Computed values

P6_3mc ZnO with a substitutional H_O concentration of 5.9×10²⁰ cm⁻³ (1.39% of O sites), periodically repeated neutral dopants, lattice constants fixed at the undoped r2SCAN values, no SOC by TASK on r²SCAN geometries (remark: not checked against measurements) => impurity scattering potential for electrons (rms matrix element times cell volume) at q = 0.40 Å⁻¹ and 0.54 eV from the conduction band edge 110 eV Å³
bixbyite In2O3 (Ia-3), Sn on In's site next to a vacancy of O, on the In site with 6 O neighbours at a mean 2.19 Å, net spin 1 μB at charge +2 and 0 μB at charge +1 by r2SCAN (remark: one charge is never the lowest (negative U); the pair isn't bound at some charges; from an extrapolated curve; such values missed their lab check) => structural relaxation energy of the q = +1 state from the atomic positions of the q = +2 state 0.49 eV, Huang-Rhys parameter for charge state +1, from the relaxed geometry of charge state +2 18
hydroxylated wurtzite ZnO(0001) surface with 5.6 OH per nm² in bridge sites, surface O atom (bonded to H and Zn, and to Si of the adsorbate; donating an H bond to O; 0.6 Å above the adsorbate-free surface's top heavy atom) beside intact adsorbed SiF4, coverage = 0.92/nm2 by PBEsol ΔSCF on r²SCAN+rVV10 geometries (remark: its lab check passed, but had no case like this; the slab has an unscreened polarization field; the slab's own field lowers the top's lines by roughly 0.2 eV against the substrate's; a bond of the surface opens) => O 1s BE (vs. E_vac of the adsorbate-free surface, one-point calibration to experiment) 535.49 eV, ΔBE(O 1s) vs. the substrate peak 1.96 eV
amorphous HfO2 with 6.7×10¹⁴ F atoms/cm², ligand transfer F* + GeCl4 → Cl* + GeFCl3, which hands Cl to a top Hf atom (originally bonded to 5 F and 1 O), lateral cell area of 1.19 nm² by HSE06-D3(BJ)//r²SCAN+rVV10 (remark: not checked against measurements; one patch of a glass that a learned potential made; the surface is metastable, as it has a lower form) => ΔE_ads before reaction (negative if bound) -0.83 eV, reaction energy from the separated reactants to the separated products 0.31 eV, ΔE from separated reactants to adsorbed products, prior to desorption -0.30 eV, ΔE_des of the gaseous product 0.61 eV
the reaction SiH3N(CH3)2* → SiH2N(CH3)2* + H* on Si-terminated NiSi2(111) precovered with 7.8 CO per nm², 1.15 nm² cell by RPBE//rev-vdW-DF2 (remark: the layer has a lower arrangement that the search missed; the layer is metastable; any barrier to entering the layer is left out) => saddle-point energy with respect to the gaseous reactant 1.59 eV
hydrogen-passivated Si(100)-2×1 surface with one hydrogen atom on each dimer atom, etch step (*Si)2(*SiH)Si• + HCl(g) → (*Si)2(*SiH)SiCl + H(g) (the dangling bond taking Cl from HCl), periodic slab with a lateral area of 1.18 nm² by HSE06-D3(BJ)//r²SCAN+rVV10 with a CCSD(T) cluster correction (remark: this method missed its lab check on barriers; semilocal DFT tends to lower or remove radicals' barriers) => activation barrier relative to the adsorbed reactants 1.03 eV, E(TS) − E(separated reactants) 0.87 eV, backward barrier from the surface-bound products 0.54 eV, ΔE_overall (maximum of later-state minus earlier-state energy, incl. desorption) 1.03 eV
amorphous In-Ga-Zn-O (In:Ga:Zn = 2:3:1), O atom (bonded to 3 In and 1 Zn; 3.01 Å from the defect) at interstitial H (charge -1; as a hydroxyl; nearest metals Zn at 2.4 Å, In at 2.5 Å, In at 2.5 Å, Ga at 2.7 Å and Ga at 2.7 Å) by r2SCAN (remark: such values missed their lab check; a learned potential made the glass; metals trap two of the electrons, and in HSE06 such forms are almost never as stable as charge +1) => NQCC C_Q for ¹⁷O -3.42 MHz, EFG asymmetry parameter η 0.38
alpha-quartz silica (P3221, no. 154), arsenic at the silicon position paired with magnesium at the silicon position, lowest-energy configuration for each charge state by HSE06 (remark: the supercell may bias an open shell's anisotropy; not checked against measurements) => change in defect formation energy at -1.5% volumetric strain under hydrostatic deformation, charge state 0 66 meV, change in defect formation energy at +1.5% volumetric strain under hydrostatic deformation, charge state 0 -63 meV, formation enthalpy change of the defect in charge state 0 with -2% equibiaxial strain in the (001) plane 216 meV, formation enthalpy change of the defect in charge state 0 with +2% equibiaxial strain in the (001) plane -228 meV, formation energy at -1% strain under [100] uniaxial stress relative to the unstrained crystal, charge state 0, energetically most favourable orientation -11 meV, formation energy at +1% strain under [100] uniaxial stress relative to the unstrained crystal, charge state 0, energetically most favourable orientation -103 meV